DFT results

According to r2SCAN+rVV10, one Ne atom in a-SnO₂ (at one cell's lowest site, centred 2.7 Å from the nearest atom of the undisturbed glass, closest contact Ne to O 2.73 Å, at rest) (remark: a learned potential made the glass) has a Ne Bader charge of -0.03 e, a Δr_max of the host atoms of 0.04 angstrom and a host strain energy of 0.01 eV. At the r2SCAN+rVV10 level, one Ne atom in amorphous LaAlO3 (at one cell's lowest site, centred 2.43 Å from the nearest atom of the undisturbed glass, closest contact Ne to O 2.57 Å, at rest) (remark: a learned potential made the glass) shows a Ne Bader charge of -0.05 e, a Δr_max of the host atoms of 0.21 angstrom and a host strain energy of 0.07 eV. According to r2SCAN+rVV10, one Ne atom in a-GeS₂ (at one cell's bottleneck, centred 2.5 Å from the nearest atom of the undisturbed glass, closest contact Ne to S 2.80 Å, at the transition state) (remark: a learned potential made the glass; the top is approximate, as no saddle converged) has a Ne Bader charge of -0.05 e, a Δr_max of the host atoms of 0.35 angstrom and a host strain energy of 0.15 eV.